Computed values

r²SCAN gives trigonal Zr₃₆In₁₈N₁₉ in P3m1, #156 a total magnetic moment per atom of 0.0 μ_B/atom.

r²SCAN predicts that rhombohedral ordered Hf₀.₂₅Zr₀.₇₅C in R3̄m, #166 has a Wulff shape elongation of 1, a Wulff shape flatness of 1, a Wulff area fraction of the main facet family of 100 %, a weighted surface energy of the Wulff shape of 1.76 J m⁻², a formation energy ΔE_f for a 5 nm crystallite of -0.810 eV atom⁻¹ and a Wulff shape sphericity Ψ of 0.81.

r²SCAN gives tetragonal PbHg₃S₄ in I4̄2m, #121 a heat of formation of -0.2 eV atom⁻¹.

r²SCAN gives triclinic In₁₅IrV₁₅AsO₆₄ in P1, #1 a crystallographic density D_x of 5.95 g/cm3, an energy relative to competing phases of 57 meV per atom and a cohesive energy of 5.25 eV atom⁻¹.

r²SCAN+rVV10 gives Ta3Te2 in P4/nmm a K_0 of 63 GPa.

r²SCAN+rVV10 predicts that the (102) surface of orthorhombic ThSnTe₃ in Pnma, #62 has a surface formation energy of 0.2 J m⁻².

r²SCAN gives tetragonal LiCuZnSiS₄ in P4̄2₁m, #113 a total magnetic moment per atom of 0.0 μ_B/atom.

r²SCAN predicts that triclinic KSr₇Ir₄Ta₄O₂₄ in P1, #1 (remark: the magnetic order is undecided) has a maximum local magnetic moment of 0.12 μB, a magnetization of 0.02 T, an absolute value of the spin polarization at E_F of 60 % and an E(lowest non-FM order) − E(FM) of 3 meV per magnetic atom.

r²SCAN predicts that monoclinic NaSc₂HfTaN₅ in Cm, #8 has a crystallographic density D_x of 7.95 g/cm3, an energy relative to competing phases of 40 meV per atom, a cohesive energy of 6.46 eV atom⁻¹ and a DOS at E_F of 0.16 per eV per atom.

As measured, Mg2GeO4 (olivine, Pnma) has a density of 4.029 g/cm³ (single crystal, 298 K). r²SCAN predicts that tetragonal magnesium orthogermanate (Mg₂GeO₄) in P4₁22, #91 has a crystallographic density D_x of 4.27 g/cm3 and a cohesive energy of 5.21 eV atom⁻¹.

r²SCAN predicts that monoclinic Tm₁₁Sb₂Te₂₀ in P2/m, #10 has a crystallographic density D_x of 6.88 g/cm3, an energy relative to competing phases of 26 meV per atom and a DOS at E_F of 0.26 per eV per atom.

r²SCAN gives LaAuO2 in R-3m a crystallographic density D_x of 7.88 g/cm3, an energy relative to competing phases of 62 meV per atom and a cohesive energy of 5.63 eV atom⁻¹.